Computed values

Within HSE06 ΔSCF on r²SCAN geometries, a Zn atom (neighbours O at 1.96, 2.00 and 2.03 Å; H at 1.57 Å; nearest metal Zn at 2.72 Å; 1.57 Å from the defect) at an O vacancy holding one H (charge +1; as H on metal; the missing O was bonded to 1 In, 1 Ga and 2 Zn; nearest metals Ga at 2.0 Å, Zn at 2.2 Å, Zn at 2.4 Å, In at 3.0 Å and Ga at 3.1 Å) in amorphous InGaZnO4 (remark: not checked against measurements; a learned potential made the glass; without the cell's charged background, about 0.2 eV higher per unit of positive charge) is found to have a Zn 2p chemical shift in binding energy, referenced to the average of all Zn sites in the defect-free film of 0.09 eV.